Simulation summary

K2PbGeBr6 [R3], at 6 GPa
functional: HSE06+BSE
index of refraction at 589 nm (excitons included): 2.702

Pb4ZnS3Se2 [R3m]
functional: LAK
remark: doubtful: it includes the strain energy of another functional's geometry
E_f: -0.68 eV/atom